Calculated properties

Crystal & Symmetry & Method & Theoretical band gap [eV] \\
\hline
LuCu2ScS4 & Pc, no. 7 & r2SCAN meta-GGA & 1.27 \\